Simulation summary

Hf5Mg in P4/mmm / PBEsol / formation energy 0.05 eV per atom